First-principles data

## Na2SrMgBi2 in Pmc21
r2SCAN+rVV10 results
hole mass (along c): 0.17 m_e
hole mass (along b): 0.88 m_e
hole mass (along a): 1.1 m_e

## LiAuI4 in P21/c
r2SCAN+rVV10 results
elastic constant (C11): 37.6 GPa
elastic constant (C12): 10.0 GPa
elastic constant (C13): 11.6 GPa
elastic constant (C22): 28.6 GPa
elastic constant (C23): 10.3 GPa
elastic constant (C33): 26.1 GPa

## K2UAsS5 in No. 36
r2SCAN+rVV10 results
electrons per atom (filled shells, K 3p): 6.0
band centre from the valence band top (filled shells, K 3p): -13.19 eV
electrons per atom (filled shells, U 6d): 2.6
electrons per atom (filled shells, U 5f): 2.8
band centre from the valence band top (filled shells, U 5f): -1.08 eV
electrons per atom (filled shells, As 4s): 1.9

## Ni2VGe in No. 11
DFT-r2SCAN results
remark: metallic, and in good metals electrons carry most of the heat
bulk over shear modulus: 2.68
longitudinal sound speed: 5.41 km/s
transverse sound speed: 2.70 km/s
mean sound speed: 3.03 km/s
Debye temperature: 390 K
minimum lattice thermal conductivity: 1.1 W/(m K)